## (001)-oriented Rh2SrAs2 surface in P21/c, 12.6 Å film
PBEsol results
density of states within about 0.4 eV of the Fermi level: 0.436 states/eV per atom

## Sb6S2Se2Te5 in P-1
BEEF-vdW results
remark: doubtful
density of states within about 0.4 eV of the Fermi level: 0.099 states/eV per atom

## D022 titanium trialuminide, Sb_Ti defect, 11.1% Sb
HSE06 results
density of states within about 0.4 eV of the Fermi level: 0.296 states/eV per atom

## CuCoRuTi3 in P4mm, vanadium-on-titanium substitution (next to 4 Co, 4 Ru and 6 Ti), 1 in 12
PBEsol results
density of states within about 0.4 eV of the Fermi level: 1.005 states/eV per atom
spin polarisation near the Fermi level: 2.94 %
net spin moment of the cell: 1.212 μB
largest spin moment on one atom: 0.303 μB

## SnCuBa in P4/nmm, La_Ba defect, 1 in 8
PBEsol results
density of states within about 0.4 eV of the Fermi level: 0.583 states/eV per atom

## SnLa5Ge2 in Fmmm, Va_La[0] defect (14-fold site), 32-atom cell
LDA results
density of states within about 0.4 eV of the Fermi level: 1.108 states/eV per atom

## GdH3 in P-3c1, neutral H vacancy (12-fold site), 24-atom cell
r²SCAN results
density of states within about 0.4 eV of the Fermi level: 0.041 states/eV per atom
net spin moment of the cell: 42.99 μB
largest spin moment on one atom: 6.860 μB

## BiPd3 in Pmma, Va_Bi[0] defect (site 1 of 2), 32-atom cell
vdW-DF3-opt2 results
density of states within about 0.4 eV of the Fermi level: 0.649 states/eV per atom

## BiY2O2 in I4/mmm
LDA results
density of states within about 0.4 eV of the Fermi level: 0.122 states/eV per atom

## Ni2VSi3 in R3m, Ge_Si defect (site 2 of 3), 1 in 12
PBEsol results
density of states within about 0.4 eV of the Fermi level: 0.517 states/eV per atom

## BiSn5Mg6 in C2/m, Zn_Sn defect (site 3 of 3), 1 in 10
LDA results
density of states within about 0.4 eV of the Fermi level: 0.392 states/eV per atom

## Al3Pt4MgCa2 in P-4m2
HSE06 results
density of states within about 0.4 eV of the Fermi level: 0.334 states/eV per atom